cubic Nb₄Ru₈LiIn₃ in Pm-3m by r2SCAN meta-GGA -> crystallographic density Dx 10.21 g/cm³, avg. NN distance rNN 2.701 angstrom, cell parameter a 6.291 angstrom, Li–neighbour distance averaged over the 8 closest atoms 2.678 angstrom, In–neighbour distance averaged over the 8 closest atoms 2.740 angstrom
(1 0 0)-oriented tetragonal Ag₅F₄Br surface in I4/m, t_film = 11.7 Å by WC -> γ_surf 0.39 J m⁻²